First-principles data

H-passivated Si(100)-2×1 with each dimer atom bonded to one H, reaction Si-H* + Si2H6 → Si-SiH3* + SiH4, simulation cell cross-section 1.18 nm² by r2SCAN+rVV10 -> Si-Si separation at the saddle point (bond formed in the reaction) 2.46 angstrom, Si–H separation at the saddle point for the bond that forms 1.84 angstrom, d_TS(Si–H) of the bond cleaved in the reaction 1.85 angstrom, Si-Si distance at the transition state, for a bond that the reaction breaks 2.48 angstrom, lower bound on the saddle-point imaginary frequency 726 cm-1, zero-point energy correction to the transition-state energy relative to the separated reactants -0.03 eV